Simulation summary

Within optB88-vdW//rev-vdW-DF2, the elementary step Al(C2H5)Cl2* + * → AlCl2* + C2H5* on Al-terminated RuAl(100) (remark: this method puts whole depositions too far uphill) is found to have a reaction energy E_rxn, non-interacting separate adsorbates of 0.66 eV. Within HSE06, tetragonal HfO2 in P42/nmc with Al at 6.25% and Y at 6.25% of the cation sites and O vacancies at 3.12% of the O sites for charge neutrality (σ = 0, single SQS configuration, Hf28Al2Y2O62) (remark: the same calculation in r2SCAN+rVV10 missed its lab check; the tetragonal cell is distorted, and is tetragonal only on average) is found to have a mean static relative permittivity at constant strain of 25.8, a minimum principal static dielectric constant (clamped, constant strain) of 21.9, a second-largest principal static permittivity at constant strain of 24.9 and a largest principal static relative permittivity ε^S of 30.4.